Simulation summary

compound & symmetry & case & theory & remark & result \\
\hline
Ba$_{2}$IrO$_{6}$ & Fm-3m & - & r2SCAN & - & DOS within ~0.4 eV of E$_{F}$ 0.616 states/eV per atom \\
ordered ScP$_{0.5}$As$_{0.5}$ & P4/mmm & - & r2SCAN & - & unit-cell parameter a 3.818 Å; lattice constant c 5.397 Å \\
CaGeO$_{3}$ & C2/c & neutral calcium-on-germanium antisite defect (Ca$_{\mathrm{Ge}}$), 40-atom cell & r2SCAN & doubtful: two programs disagree under PBEsol & net spin magnetic moment per cell 2 Bohr magnetons \\
(010) Cs$_{2}$In$_{2}$As$_{2}$O surface & C2/m & 10.8 Å film & HSE06 & - & surface energy per unit area 0.43 J m⁻² \\